Zn5Ru [#65] was studied in DFT (r2SCAN), where its resistivity times mean free path along worst axis equals 18.0 ×10⁻¹⁶ Ω m².
Within DFT (r2SCAN), Pt2Zr6P [#189] is found to have a resistivity times mean free path along worst axis of 38.1 ×10⁻¹⁶ Ω m².
Within DFT (r2SCAN), YAg2Au8 [C2/m] is found to have a resistivity times mean free path along worst axis of 19.8 ×10⁻¹⁶ Ω m².
Within DFT (r2SCAN), Pd7AgSe2 [I4/mmm] is found to have a resistivity times mean free path along worst axis of 16.5 ×10⁻¹⁶ Ω m².